Compound	Symmetry	System	Theory	Remark	Result
AlGaLaSb3	P3m1	cell parameters taken from InGaAlSb3	PBEsol	doubtful	electronic density of states near the Fermi level (within about 0.2 eV) 0.034 states/eV per atom
tin (Sn)	Ia-3	+2% [001] uniaxial strain	PBEsol	-	electronic density of states near the Fermi level (within about 0.2 eV) 0.301 states/eV per atom; strain energy per atom 1.888 meV per atom; uniaxial stress σ (positive in tension) 0.928 GPa